Calculations on an O atom (bonded to 3 In and 1 Zn at 2.05 to 2.45 Å) in amorphous InGaZnO4 cooled from the melt at 270 K/ps (pristine, quenched model 6) with LAK on r2SCAN geometries (remark: such values missed their lab check; a learned potential made the glass) yield a ¹⁷O quadrupole coupling C_Q (eQV_zz/h) of 2.22 MHz. Calculations on MoO2Cl2* dissociation to MoOCl2* + O* on O/Mo(110) with an initial coverage of 6.2 O atoms/nm² (supercell area of 1.12 nm²) with RPBE//rev-vdW-DF2 (remark: the layer rearranges into a higher form than its reference, and a lower one may exist) yield a saddle-point energy with respect to the gaseous reactant of -1.13 eV and a ΔEa,app (covered − clean), with gas-phase reference states of 1.68 eV.